Simulation summary

formula & symmetry & case & method & remark & result \\
\hline
TmScRh$_{2}$Te$_{2}$ & #115 & element: Te & PBEsol, harmonic & - & DFT-PBEsol per-axis ⟨u²⟩^(1/2) of Te at T = 298 K 0.068 Å \\
LaMoO$_{3}$ & #62 & - & HSE & - & formation energy per atom -2.67 eV per atom \\
MgZnGe2As4 & C2 & - & r2SCAN+rVV10 & - & incompressibility 66 GPa \\
Mg$_{4}$RhPd & #125 & - & r²SCAN & - & incompressibility 65 GPa \\
Ga2V4O13 & C2/m & - & r2SCAN+U & - & magnetic moment 0.00 μB per atom \\
LaNiBC & #129 & - & r²SCAN & - & crystallographic density D$_{x}$ 6.60 g/cm3; cohesive energy of the solid 5.99 eV per atom; DOS at E$_{F}$ 0.236 per eV per atom \\
terbium niobate (TbNbO$_{4}$) & #15 & - & r²SCAN & - & formation energy per atom -3.48 eV per atom \\
CuSiB$_{6}$ & #14 & NM calculation & HSE & - & formation energy per atom 0.01 eV per atom \\
Cs2RbBiTe3 & P213 & - & r2SCAN+rVV10 & - & lattice thermal conductivity along the most conductive direction at 300 K (BTE, r2SCAN) 0.22 W/mK \\
Co$_{6}$NiCuB$_{4}$ & #6 & (110)-oriented surface & r²SCAN & - & surface energy γ 2.56 J/m² \\
Na$_{4}$Ag$_{3}$Al$_{10}$Si$_{4}$ & #65 & - & r²SCAN & - & crystallographic density D$_{x}$ 3.31 g/cm3; formation energy with respect to competing phases 63 meV atom⁻¹; cohesive energy of the solid 3.25 eV per atom; DOS at E$_{F}$ 0.27 per eV per atom \\
LiYAlB$_{6}$ & #51 & - & r²SCAN & - & crystallographic density D$_{x}$ 3.58 g/cm3; formation energy with respect to competing phases 39 meV atom⁻¹; cohesive energy of the solid 5.58 eV per atom; DOS at E$_{F}$ 0.14 per eV per atom \\
AgUS$_{3}$ & #148 & - & r2SCAN with independent particles and HSE06's gap, where absorption reaches 1 per μm & by direct transitions alone, 0.09 eV above the indirect gap & photon energy at α = 1 × 10⁴ cm⁻¹ 2.01 eV \\
MgCd$_{3}$Sb$_{8}$ & #21 & temperature: 300 & derived from AMSET without the carriers' screening of phonons (r2SCAN's bands fitted to HSE06's, with spin-orbit coupling), and from the phonons' Boltzmann equation (r2SCAN+rVV10) & - & peak p-type ZT at 300 K with the calculated lattice thermal conductivity 0.32 \\
SrY$_{3}$Te$_{3}$I$_{2}$ & #156 & - & r2SCAN+rVV10 & - & width of the transparency window above the lowest plasmon 0.00 eV; spectral bandwidth of optical hyperbolicity 0.47 eV; chroma C* 13; CIELAB L* 35; CIELAB red–green component 12; b* value -5 \\
perovskite yttrium orthoferrite & - & - & r2SCAN+U, an upper bound & - & polar well depth 0.0 meV atom⁻¹; polarisation reversal barrier 0.0 meV atom⁻¹ \\
Si$_{3}$P$_{4}$ & #12 & - & r²SCAN & - & crystallographic density D$_{x}$ 2.10 g/cm3; formation energy with respect to competing phases 48 meV atom⁻¹; cohesive energy of the solid 4.06 eV per atom \\
CaYOs$_{4}$ & #186 & - & GGA-PBEsol & - & computed band gap 0.00 eV \\
Li$_{5}$Cd$_{4}$SnSb$_{3}$ & #111 & - & r²SCAN & - & mean atomic volume 23.3 Å³/atom \\
Ca2InPb & Fm-3m & (111) surface & r²SCAN & - & surface energy γ 0.66 J/m² \\
molybdenum(VI) oxide (MoO$_{3}$) & #167 & - & r²SCAN & - & shear modulus G 62 GPa; elastic modulus 135 GPa \\
FeCoNi$_{2}$ & #139 & (111)-oriented surface & r²SCAN & - & work function 4.54 eV \\
BiSbS3 & C2/m & - & r2SCAN+D4 & with spin-orbit coupling & formation energy with respect to competing phases 41 meV atom⁻¹ \\
Tl$_{4}$Ni$_{3}$PdO$_{14}$ & #166 & - & r2SCAN+U & - & mean atomic volume 10.9 Å³/atom \\